Simulation summary

Task: estimate the DFT-PBEsol result for NbLa<sub>2</sub>AsO<sub>8</sub> (I-4m2) (+2% (100) biaxial strain).
Answer: static permittivity 13.6

Task: estimate the DFT-PBEsol result for Li<sub>5</sub>PSe (P4/mmm) (in the unit cell of Li<sub>5</sub>PS).
Answer: static permittivity 13.2

Q: What does DFT-r2SCAN give for MgLi<sub>2</sub>GeTe<sub>4</sub> (I-4)?
A: The static permittivity is 8.3.

Task: estimate the DFT-PBEsol result for Ca<sub>2</sub>MgF<sub>6</sub> (P-31m) (uniaxial [0001] strain of -3%).
Answer: static permittivity 7.5

Task: estimate the DFT-PBEsol result for V<sub>2</sub>Ca<sub>2</sub>O<sub>7</sub> (P-1).
Answer: static permittivity 14.5

Task: estimate the DFT-r2SCAN result for KICl<sub>2</sub> (P6<sub>3</sub>/mmc).
Answer: static permittivity 5.4

Task: estimate the DFT-PBEsol result for KAlO2 (P63/mmc).
Answer: static permittivity 9.6

Q: What does DFT-r2SCAN give for Sc<sub>2</sub>Se<sub>3</sub> (P2<sub>1</sub>/m)?
A: The static permittivity is 17.2.

Task: estimate the DFT-PBEsol result for pyroxene-type GaBiO<sub>3</sub> (uniaxial [001] strain of -2.4%).
Answer: static permittivity 23.1

Q: What does DFT-r2SCAN give for zinc-blende MgSe (F-43m) (+2.4% biaxial strain in the (111) plane, other dimensions held)?
A: The static permittivity is 7.0.

Q: What does DFT-r2SCAN give for IrSrRbH<sub>6</sub> (F-43m)?
A: The static permittivity is 8.5.

Q: What does DFT-r2SCAN give for ZrBi<sub>2</sub>CaO<sub>6</sub> (R3) (3 GPa)?
A: The static permittivity is 38.5.

Q: What does r²SCAN+D3(BJ)-ATM give for cubic In<sub>2</sub>Ge<sub>2</sub>O<sub>7</sub>?
A: The static permittivity is 19.2.

Task: estimate the r²SCAN+D3(BJ) result for RhK<sub>2</sub>O<sub>2</sub>F (P-3m1).
Answer: static permittivity 7.5

Task: estimate the DFT-PBEsol result for Ca<sub>2</sub>SrTeO<sub>6</sub> (R-3).
Answer: static permittivity 12.0

Task: estimate the DFT-PBEsol result for Cu<sub>2</sub>LuLaO<sub>2</sub>Se<sub>2</sub> (P4mm) (+2% (100) biaxial strain) (remark: doubtful).
Answer: static permittivity 24.0

Task: estimate the DFT-PBEsol result for ScAlO3 (R32).
Answer: static permittivity 16.3

Q: What does DFT-PBEsol give for TiSn3C4 (P3m1)?
A: The static permittivity is 16.6.

Task: estimate the DFT-r2SCAN result for GeB2ZrS3O3 (P1).
Answer: static permittivity 10.4

Task: estimate the DFT-PBEsol result for Na2LiTlI4 (Cmmm) (+0.5% biaxial strain in the (010) plane).
Answer: static permittivity 13.3

Task: estimate the DFT-PBEsol result for VGaO<sub>4</sub> (C2/m).
Answer: static permittivity 44.7

Q: What does DFT-PBEsol give for Cd<sub>2</sub>YSbO<sub>6</sub> (R3)?
A: The static permittivity is 16.6.

Q: What does DFT-PBEsol give for PbB<sub>2</sub>S<sub>4</sub> (I422)?
A: The static permittivity is 22.5.

Q: What does DFT-r2SCAN give for GaAsS₄ (No. 82) (at the lattice parameters of InAsS₄)?
A: The static permittivity is 8.0.